First-principles data

unmodified molybdenum (110), ordered monolayer of the phosphonic acid C7H9O3P (R-PO(OH)2 → RPO3H* + ½ H2, R = benzyl), 4.09 molecules per nm², 2 per cell
functional: rev-vdW-DF2
remark: this kind of calculation missed its lab check; such tilts were far too large
mean tilt of the tails from the surface normal: 46 degrees

pristine (100) face of ZrN, ordered monolayer of the phosphonic acid C6H7O3P (R-PO(OH)2 → RPO3H* + ½ H2, R = phenyl), 4.77 molecules per nm², 2 per cell
functional: rev-vdW-DF2
remark: this kind of calculation missed its lab check; such tilts were far too large
mean tilt of the tails from the surface normal: 28 degrees

unmodified iridium (111), ordered monolayer of the carboxylic acid C7H5F9O2 (R-COOH → RCOO* + ½ H2, R = 1H,1H,2H,2H-perfluorohexyl), 3.14 molecules per nm², 2 per cell
functional: rev-vdW-DF2
remark: this kind of calculation missed its lab check; such tilts were far too large
mean tilt of the tails from the surface normal: 45 degrees

pristine (110) face of RuAl, ordered monolayer of the phosphonic acid C11H26NO3P (R-PO(OH)2 → RPO3H* + ½ H2, R = 11-aminoundecyl), 3.19 molecules per nm², 2 per cell
functional: rev-vdW-DF2
remark: this kind of calculation missed its lab check; r2SCAN+rVV10's magnetism here may be an artefact; such tilts were far too large
mean tilt of the tails from the surface normal: 57.5 degrees

hydroxylated (0001) surface of α-quartz SiO2 (geminal silanols, 9.7 OH/nm²), ordered monolayer of the aminosilane C10H16F9NSi (O-H* + R-SiMe2(NMe2) → O-SiMe2R* + HNMe2, R = 1H,1H,2H,2H-perfluorohexyl), 3.25 molecules per nm², 2 per cell
functional: rev-vdW-DF2
remark: this kind of calculation missed its lab check; such tilts were far too large
mean tilt of the tails from the surface normal: 11 degrees

pristine (100) face of MgO, ordered monolayer of the sulfonic acid C4H10O3S (R-SO3H → RSO3* + H*, R = butyl, H* on a surface anion), 3.25 molecules per nm², 2 per cell
functional: rev-vdW-DF2
remark: this kind of calculation missed its lab check; such tilts were far too large
mean tilt of the tails from the surface normal: 61 degrees

bare TiN(100), ordered monolayer of the carboxylic acid C12H24O3 (R-COOH → RCOO* + ½ H2, R = 11-hydroxyundecyl), 3.2 molecules per nm², 2 per cell
functional: rev-vdW-DF2
remark: this kind of calculation missed its lab check; such tilts were far too large
mean tilt of the tails from the surface normal: 57 degrees

unmodified copper (110), ordered monolayer of the phosphonic acid C8H19O3P (R-PO(OH)2 → RPO3H* + ½ H2, R = octyl), 3.19 molecules per nm², 2 per cell
functional: rev-vdW-DF2
remark: this kind of calculation missed its lab check; such tilts were far too large
mean tilt of the tails from the surface normal: 56.5 degrees